DFT results

r2SCAN+rVV10 run on α-quartz SiO2(0001) with 9.7 F per nm², etch step (*O)2SiF2 + HF(g) + NH3(g) → (*O)SiF3 + *OH + NH3(g) (HF breaking the Si-O back bond, with NH3 as the proton's relay), 1.44 nm² cell finished: Si–F distance of the newly created bond at the product geometry = 1.58 angstrom, O–H distance of the newly created bond at the product geometry = 0.96 angstrom